Ag1 Cs5 O2 Te1 (space group P4/mmm, #123)
functional: r2SCAN meta-GGA
magnetic moment: 0.00 Bohr magnetons per atom

Li6 N4 Os1 (space group P4_2/nmc, #137)
functional: r2SCAN meta-GGA
magnetic moment: 0.00 Bohr magnetons per atom